Computed values

- isolated neutral Cu–Zr atom pair, b = 0 trajectory on the lowest electronic state found, as a function of relative translational energy: scalar-relativistic LDA (remark: not checked against measurements) minimum internuclear distance at a collision energy of 1000 eV 0.602 Å, minimum internuclear distance at a collision energy of 3000 eV 0.4223 Å
- an isolated pair of neutral S and Cr atoms, lowest electronic state found, head-on collision, by centre-of-mass energy: scalar-relativistic MP2 (remark: not checked against measurements) minimum internuclear distance at a collision energy of 1 eV 1.605 Å, minimum internuclear distance at a collision energy of 3 eV 1.527 Å, minimum internuclear distance at a collision energy of 10 eV 1.368 Å, minimum internuclear distance at a collision energy of 30 eV 1.161 Å, minimum internuclear distance at a collision energy of 100 eV 0.901 Å, minimum internuclear distance at a collision energy of 300 eV 0.693 Å
- isolated neutral Lu–Ir atom pair, b = 0 trajectory on the lowest electronic state found, as a function of relative translational energy: scalar-relativistic LDA (remark: not checked against measurements; lacks spin-orbit coupling, which matters here) minimum internuclear distance at a collision energy of 1 eV 1.665 Å, minimum internuclear distance at a collision energy of 3 eV 1.630 Å, minimum internuclear distance at a collision energy of 10 eV 1.538 Å, minimum internuclear distance at a collision energy of 30 eV 1.394 Å, minimum internuclear distance at a collision energy of 100 eV 1.183 Å
- isolated neutral Ne–Mn atom pair, b = 0 trajectory on the lowest electronic state found, as a function of relative translational energy: scalar-relativistic CCSD(T) (remark: not checked against measurements) minimum internuclear distance at a collision energy of 1 eV 2.018 Å, minimum internuclear distance at a collision energy of 3 eV 1.659 Å, minimum internuclear distance at a collision energy of 10 eV 1.361 Å, minimum internuclear distance at a collision energy of 30 eV 1.106 Å, minimum internuclear distance at a collision energy of 100 eV 0.821 Å, minimum internuclear distance at a collision energy of 300 eV 0.588 Å
- isolated neutral Na–Sn atom pair, b = 0 trajectory on the lowest electronic state found, as a function of relative translational energy: scalar-relativistic LDA (remark: not checked against measurements) minimum internuclear distance at a collision energy of 1 eV 2.006 Å, minimum internuclear distance at a collision energy of 3 eV 1.831 Å, minimum internuclear distance at a collision energy of 10 eV 1.542 Å, minimum internuclear distance at a collision energy of 30 eV 1.262 Å, minimum internuclear distance at a collision energy of 100 eV 0.989 Å, minimum internuclear distance at a collision energy of 300 eV 0.745 Å
- isolated neutral S–W atom pair, b = 0 trajectory on the lowest electronic state found, as a function of relative translational energy: scalar-relativistic PBE0 (remark: not checked against measurements) minimum internuclear distance at a collision energy of 1000 eV 0.580 Å, minimum internuclear distance at a collision energy of 3000 eV 0.410 Å
- an isolated pair of neutral Au and Tl atoms, lowest electronic state found, head-on collision, by centre-of-mass energy: scalar-relativistic Hartree-Fock (remark: not checked against measurements) minimum internuclear distance at a collision energy of 300 eV 1.064 Å, minimum internuclear distance at a collision energy of 1000 eV 0.804 Å, minimum internuclear distance at a collision energy of 3000 eV 0.602 Å
- an isolated pair of neutral Li and Ar atoms, lowest electronic state found, head-on collision, by centre-of-mass energy: scalar-relativistic r2SCAN (remark: not checked against measurements) minimum internuclear distance at a collision energy of 1 eV 1.824 Å, minimum internuclear distance at a collision energy of 3 eV 1.545 Å, minimum internuclear distance at a collision energy of 10 eV 1.247 Å, minimum internuclear distance at a collision energy of 30 eV 0.960 Å, minimum internuclear distance at a collision energy of 100 eV 0.625 Å, minimum internuclear distance at a collision energy of 300 eV 0.4128 Å
- isolated neutral Zn–Ta atom pair, b = 0 trajectory on the lowest electronic state found, as a function of relative translational energy: scalar-relativistic ωB97M-V (remark: not checked against measurements; lacks spin-orbit coupling, which matters here) minimum internuclear distance at a collision energy of 1 eV 2.189 Å, minimum internuclear distance at a collision energy of 3 eV 1.965 Å, minimum internuclear distance at a collision energy of 10 eV 1.665 Å, minimum internuclear distance at a collision energy of 30 eV 1.380 Å, minimum internuclear distance at a collision energy of 100 eV 1.100 Å
- an isolated pair of neutral Cl and Sr atoms, lowest electronic state found, head-on collision, by centre-of-mass energy: scalar-relativistic Hartree-Fock (remark: not checked against measurements) minimum internuclear distance at a collision energy of 1 eV 1.948 Å, minimum internuclear distance at a collision energy of 3 eV 1.864 Å, minimum internuclear distance at a collision energy of 10 eV 1.675 Å, minimum internuclear distance at a collision energy of 30 eV 1.410 Å, minimum internuclear distance at a collision energy of 100 eV 1.075 Å, minimum internuclear distance at a collision energy of 300 eV 0.798 Å
- isolated neutral Rh–Hf atom pair, b = 0 trajectory on the lowest electronic state found, as a function of relative translational energy: scalar-relativistic CCSD(T) (remark: not checked against measurements; lacks spin-orbit coupling, which matters here; less sure, as one determinant describes the pair poorly) minimum internuclear distance at a collision energy of 100 eV 1.146 Å
- an isolated pair of neutral Pd and Cs atoms, lowest electronic state found, head-on collision, by centre-of-mass energy: scalar-relativistic ωB97M-V (remark: not checked against measurements) minimum internuclear distance at a collision energy of 1000 eV 0.725 Å, minimum internuclear distance at a collision energy of 3000 eV 0.524 Å
- isolated neutral Mn–Fe atom pair, b = 0 trajectory on the lowest electronic state found, as a function of relative translational energy: scalar-relativistic CCSD(T) (remark: not checked against measurements; less sure, as one determinant describes the pair poorly) minimum internuclear distance at a collision energy of 3 eV 1.731 Å, minimum internuclear distance at a collision energy of 10 eV 1.321 Å
- isolated neutral Nb–Os atom pair, b = 0 trajectory on the lowest electronic state found, as a function of relative translational energy: scalar-relativistic MP2 (remark: not checked against measurements; lacks spin-orbit coupling, which matters here; far from CCSD(T), as second order isn't enough) minimum internuclear distance at a collision energy of 1 eV 1.557 Å, minimum internuclear distance at a collision energy of 3 eV 1.533 Å, minimum internuclear distance at a collision energy of 10 eV 1.466 Å, minimum internuclear distance at a collision energy of 30 eV 1.344 Å
- isolated neutral F–Cr atom pair, b = 0 trajectory on the lowest electronic state found, as a function of relative translational energy: scalar-relativistic PBE0 (remark: not checked against measurements) minimum internuclear distance at a collision energy of 1000 eV 0.3867 Å, minimum internuclear distance at a collision energy of 3000 eV 0.2395 Å
- an isolated pair of neutral Ag and Tl atoms, lowest electronic state found, head-on collision, by centre-of-mass energy: scalar-relativistic CCSD(T) (remark: not checked against measurements) minimum internuclear distance at a collision energy of 300 eV 1.016 Å
- isolated neutral Se–Pd atom pair, b = 0 trajectory on the lowest electronic state found, as a function of relative translational energy: scalar-relativistic Hartree-Fock (remark: not checked against measurements) minimum internuclear distance at a collision energy of 1 eV 1.911 Å, minimum internuclear distance at a collision energy of 3 eV 1.796 Å, minimum internuclear distance at a collision energy of 10 eV 1.595 Å, minimum internuclear distance at a collision energy of 30 eV 1.374 Å, minimum internuclear distance at a collision energy of 100 eV 1.119 Å, minimum internuclear distance at a collision energy of 300 eV 0.891 Å
- isolated neutral Se–In atom pair, b = 0 trajectory on the lowest electronic state found, as a function of relative translational energy: scalar-relativistic LDA (remark: not checked against measurements) minimum internuclear distance at a collision energy of 1000 eV 0.657 Å, minimum internuclear distance at a collision energy of 3000 eV 0.4673 Å
- isolated neutral Ne–Ge atom pair, b = 0 trajectory on the lowest electronic state found, as a function of relative translational energy: scalar-relativistic LDA (remark: not checked against measurements) minimum internuclear distance at a collision energy of 1000 eV 0.4287 Å, minimum internuclear distance at a collision energy of 3000 eV 0.2815 Å
- isolated neutral Zn–Ba atom pair, b = 0 trajectory on the lowest electronic state found, as a function of relative translational energy: scalar-relativistic ωB97M-V (remark: not checked against measurements) minimum internuclear distance at a collision energy of 1000 eV 0.651 Å, minimum internuclear distance at a collision energy of 3000 eV 0.4632 Å
- an isolated pair of neutral Na and Rh atoms, lowest electronic state found, head-on collision, by centre-of-mass energy: scalar-relativistic ωB97M-V (remark: not checked against measurements) minimum internuclear distance at a collision energy of 1 eV 1.895 Å, minimum internuclear distance at a collision energy of 3 eV 1.716 Å, minimum internuclear distance at a collision energy of 10 eV 1.452 Å, minimum internuclear distance at a collision energy of 30 eV 1.214 Å, minimum internuclear distance at a collision energy of 100 eV 0.954 Å, minimum internuclear distance at a collision energy of 300 eV 0.713 Å
- an isolated pair of neutral V and Kr atoms, lowest electronic state found, head-on collision, by centre-of-mass energy: scalar-relativistic CCSD(T) (remark: not checked against measurements) minimum internuclear distance at a collision energy of 1 eV 2.279 Å, minimum internuclear distance at a collision energy of 3 eV 1.967 Å, minimum internuclear distance at a collision energy of 10 eV 1.656 Å, minimum internuclear distance at a collision energy of 30 eV 1.365 Å, minimum internuclear distance at a collision energy of 100 eV 1.057 Å, minimum internuclear distance at a collision energy of 300 eV 0.807 Å
- isolated neutral S–Mo atom pair, b = 0 trajectory on the lowest electronic state found, as a function of relative translational energy: scalar-relativistic MP2 (remark: not checked against measurements) minimum internuclear distance at a collision energy of 3000 eV 0.3671 Å
- an isolated pair of neutral Tl atoms, lowest electronic state found, head-on collision, by centre-of-mass energy: scalar-relativistic LDA (remark: not checked against measurements; lacks spin-orbit coupling, which matters here) minimum internuclear distance at a collision energy of 1 eV 2.157 Å, minimum internuclear distance at a collision energy of 3 eV 2.040 Å, minimum internuclear distance at a collision energy of 10 eV 1.836 Å, minimum internuclear distance at a collision energy of 30 eV 1.604 Å, minimum internuclear distance at a collision energy of 100 eV 1.329 Å